gas-phase reaction Al(CH3CH(CH2)CH3)2(EtCp) → Al(EtCp) + CH3CH(CH3)CH2CH2CH(CH3)CH3
functional: optB88-vdW//PBE0-D3(BJ)
remark: not checked against measurements
ΔrH(298 K): 30.9 kJ/mol

gas-phase reaction Zn(OtBu)2 → Zn(OH)(OtBu) + Me2C=CH2
functional: r2SCAN-D4//PBE0-D3(BJ)
remark: not checked against measurements
ΔH_rxn at 298 K: 63.6 kJ/mol

gas-phase reaction Ta(NtBu)(NEt2)3 → Ta(NtBu)H(NEt2)2 + EtN=CHMe
functional: PBE0-D3(BJ)
remark: not checked against measurements
ΔH_rxn at 298 K: 172.4 kJ/mol
reaction entropy at 298 K and 1 bar: 196 J/(mol K)

the gas-phase reaction Lu(NMe2)3 → LuH(NMe2)2 + MeN=CH2
functional: r2SCAN-D4//PBE0-D3(BJ)
remark: not checked against measurements
ΔH_rxn at 298 K: 188.1 kJ/mol

gas-phase protolysis Ir(EtCp)(chd) + HI → Ir(chd)I + EtCpH, EtCpH: 1-ethylcyclopentadiene, chd: 1,3-cyclohexadiene
functional: ωB97M-V//ωB97X-D3(BJ)
remark: this method missed its lab check on transition metals' reaction enthalpies
ΔrH(298 K): 90.2 kJ/mol
reaction Gibbs energy ΔrG at 100 °C and 1 bar: 70.3 kJ/mol
reaction Gibbs energy ΔrG at 200 °C and 1 bar: 65.3 kJ/mol
reaction Gibbs energy ΔrG at 300 °C and 1 bar: 60.6 kJ/mol
reaction Gibbs energy ΔrG at 400 °C and 1 bar: 56.0 kJ/mol

the gas-phase reaction TiH4 + H2S → TiH3(SH) + H2
functional: PBE0-D3(BJ)
remark: not checked against measurements
ΔH_rxn at 298 K: -141.0 kJ/mol
reaction entropy at 298 K and 1 bar: -1 J/(mol K)

the gas-phase reaction CuF → Cu + F
functional: r2SCAN-D4//PBE0-D3(BJ)
ΔrH(298 K): 413.3 kJ/mol

gas-phase reaction Al(iPr-amd)(C2H5)2 → AlH(iPr-amd)(C2H5) + C2H4, iPr-amd: N,N'-diisopropylacetamidinate
functional: RPBE//PBE0-D3(BJ)
remark: the same calculation in ωB97M-V missed its lab check
ΔrH(298 K): 89.9 kJ/mol

TaF5 + TiCl4 → TaClF4 + TiCl3F (gas-phase ligand exchange)
functional: ωB97M-V//ωB97X-D3(BJ)
remark: not checked against measurements
ΔrH(298 K): 4.7 kJ/mol
reaction Gibbs energy ΔrG at 100 °C and 1 bar: -2.8 kJ/mol
reaction Gibbs energy ΔrG at 200 °C and 1 bar: -4.9 kJ/mol
reaction Gibbs energy ΔrG at 300 °C and 1 bar: -7.0 kJ/mol
reaction Gibbs energy ΔrG at 400 °C and 1 bar: -9.1 kJ/mol

gas-phase reaction Si(CH3)3(N(C(CH3)(NCH(CH3)2))(CH(CH3)2)) → Si(CH3)3(N(C(CH3)(NCHCH3))(CH(CH3)2)) + CH3
functional: PBE0-D3(BJ)
remark: not checked against measurements
ΔrH(298 K): 294.3 kJ/mol
reaction entropy at 298 K and 1 bar: 193 J/(mol K)

gas-phase reaction SnBr4 + H2O → SnBr3(OH) + HBr
functional: CCSD(T)//PBE0-D3(BJ)
remark: not checked against measurements
ΔH_rxn at 298 K: 71.1 kJ/mol

gas-phase reaction BF3 + H2S → BF2(SH) + HF
functional: PBE0-D3(BJ)
remark: not checked against measurements
ΔH_rxn at 298 K: 73.3 kJ/mol
reaction entropy at 298 K and 1 bar: 2 J/(mol K)

gas-phase reaction Nb((CH3)3CN)(N(CH3)2)3 → Nb((CH3)3CN)(N(CH3)2)2 + N(CH3)2
functional: ωB97M-V//PBE0-D3(BJ)
remark: not checked against measurements
ΔrH(298 K): 342.5 kJ/mol

the gas-phase abstraction IrH(CO)4 + OH → Ir(CO)4 + H2O
functional: CCSD(T)//ωB97X-D3(BJ)
remark: the same calculation in ωB97M-V missed its lab check on transition metals' reaction enthalpies; strong spin-orbit coupling is left out
ΔrH(298 K): -182.9 kJ/mol

the gas-phase reaction CH3CH2OH + SiH(OSiH3)3 → H2 + Si(OSiH3)3(OCH2CH3), second reactant: a molecular model of a hydride; surface modeled: silica
functional: ωB97M-V//ωB97X-D3(BJ)
remark: not checked against measurements
ΔrH(298 K): -114.4 kJ/mol
reaction Gibbs energy ΔrG at 100 °C and 1 bar: -95.5 kJ/mol
reaction Gibbs energy ΔrG at 200 °C and 1 bar: -89.9 kJ/mol
reaction Gibbs energy ΔrG at 300 °C and 1 bar: -84.4 kJ/mol
reaction Gibbs energy ΔrG at 400 °C and 1 bar: -79.1 kJ/mol

the gas-phase reaction Ru(allyl)2(CO)2 + NH3 → Ru(allyl)(NH2)(CO)2 + propene
functional: r2SCAN-D4//PBE0-D3(BJ)
remark: not checked against measurements
ΔH_rxn at 298 K: 73.2 kJ/mol

gas-phase reaction SiH3(StBu) → SiH2 + tBuSH
functional: CCSD(T)//PBE0-D3(BJ)
remark: not checked against measurements
ΔH_rxn at 298 K: 272.0 kJ/mol

gas-phase reaction Ge(vinyl)4 → GeH(vinyl)3 + C2H2
functional: ωB97M-V//PBE0-D3(BJ)
remark: not checked against measurements
ΔH_rxn at 298 K: 166.5 kJ/mol
ΔG (298 K, 1 bar): 126 kJ/mol
ΔG (500 K, 1 bar): 96 kJ/mol
ΔG (700 K, 1 bar): 67 kJ/mol

gas-phase reaction ZnH(OiPr) → ZnH2 + Me2CO
functional: ωB97M-V//PBE0-D3(BJ)
remark: not checked against measurements
ΔH_rxn at 298 K: 89.0 kJ/mol
ΔG (298 K, 1 bar): 45 kJ/mol
ΔG (500 K, 1 bar): 15 kJ/mol
ΔG (700 K, 1 bar): -15 kJ/mol

gas-phase reaction AlCl2(O2CH) → AlHCl2 + CO2
functional: ωB97M(2)//PBE0-D3(BJ)
remark: not checked against measurements
ΔH_rxn at 298 K: 169.3 kJ/mol

gas-phase reaction SiCl(CH3)3 + Si(OCH3)(OSiH3)3 → Si(CH3)3(OSi(OSiH3)3) + CH3Cl, second reactant: a molecular model of a methoxy group; surface modeled: silica
functional: PBE0-D3(BJ)//ωB97X-D3(BJ)
remark: not checked against measurements
ΔrH(298 K): -40.2 kJ/mol

the gas-phase reaction CH3CH(CH3)NCCHNC(CH3)CH3 → CH3C(CH3)NCHCNH + CH3CHCH2
functional: RPBE//PBE0-D3(BJ)
remark: not checked against measurements
ΔrH(298 K): 56.6 kJ/mol

gas-phase reaction SiBr4 → SiBr3 + Br
functional: optB88-vdW//PBE0-D3(BJ)
ΔrH(298 K): 341.3 kJ/mol

the gas-phase reaction Zr(NMe2)4 + NH3 → Zr(NH2)(NMe2)3 + HNMe2
functional: PBE0-D3(BJ)
remark: not checked against measurements
ΔH_rxn at 298 K: 8.9 kJ/mol
reaction entropy at 298 K and 1 bar: 36 J/(mol K)